Calculated properties

| compound | case | functional | remark | result |
|---|---|---|---|---|
| SiH₄ on hydroxylated monoclinic HfO₂(001) with 7.6 bridging OH per nm² | coverage 0.95 per nm², intact | ωB97M-V//r2SCAN+rVV10 | not checked against measurements | E_slab+ads − E_slab − E_ads,free -0.37 eV |
| gas-phase EI fragmentation pathway TaO₂Br + e⁻ → TaO₂ + Br⁺ + 2e⁻ | - | r2SCAN-D4//ωB97X-D3(BJ) | not checked against measurements | thermodynamic energy threshold E_thr at 0 K 15.78 eV |
| GaN(0001), with three F for every four top Ga atoms | surface Ga atom (bonded to F and 3 N; 1.7 Å below the surface's top heavy atom; one of 3 alike) | PBEsol ΔSCF on r2SCAN+rVV10 geometries | its lab check passed, but had no case like this; the slab has an unscreened polarization field; the slab's own field lowers the top's lines by roughly 0.2 eV against the substrate's | Ga 2p3/2 CLS relative to the substrate component -0.10 eV |
| short-circuited Rh(111)/Hf₀.₅Zr₀.₅O₂(111)/Rh(111) capacitor with the film in the ferroelectric Pca2_1 phase | 6 cation planes thick, ordered alloy, fcc Rh strained to fit the film, abrupt single-domain model, polarization counted from cubic fluorite, polarized from bottom to top, with one O vacancy just above cation plane 5 from the bottom (by its place in the cubic fluorite), on a site that is fourfold in the bulk, one per 45 Å², neutral cell | RPBE on r2SCAN+rVV10 geometries | not checked against measurements | uncorrected vacancy formation energy referenced to O₂ at 0 K 4.82 eV |
| SiMe3(OEt) adsorbed on bare α-MoO3(010) | coverage 0.77 per nm², reacted: split into SiC4H11O (on O) and CH3O (with O from the surface, unbound), 1 Si-C bond opened | rev-vdW-DF2//r2SCAN+rVV10 | not checked against measurements; other products may be lower | adsorption energy with surface reaction, referenced to the gas-phase molecule (exothermic negative) -0.65 eV |
| aqueous oxidation of the Ge-Si bond of GeH2(SiH3)-SiH3 (a cluster model of SiGe) by peracetic acid with HF | 3 further explicit waters, etchant at 1 mol/L, its parts already together, one-step oxidation | B3LYP-D4/C-PCM | this method missed its lab check; ωB97M-V's barriers for Ge and SiGe are far above those from measured etch rates | ΔG(lower → upper point) at T = 25 °C using the barrier-determining pair from ωB97M-V 100.6 kJ mol⁻¹ |
| amorphous Al₂O₃ surface with F at an areal density of 7.2 atoms/nm² | N atom (bonded to 3 H, and to Al of the surface) of intact adsorbed NH3, coverage 0.90 per nm² | HSE06 ΔSCF on r2SCAN+rVV10 geometries | its lab check passed, but had no case like this; one small patch, and a learned potential made the glass; the surface is metastable, as it has a lower form; a bond of the surface opens | N 1s BE (vs. E_vac of the adsorbate-free surface, one-point calibration to experiment) 407.93 eV |
| (110)-oriented silicon with hydrogen surface termination outside the reaction site | band of the bend of SiH bonded to Ge (mixed with the bend of SiH bonded to three Si; one mode per cell) at the reacting site after the step SiH3* → SiH* + H2(g) (at two bonded surface atoms (Ge-SiH3 and Ge-H)), 1.3 nm² cell | r2SCAN+rVV10 | the product may have lower forms | share of the assigned vibration in the band 54 % |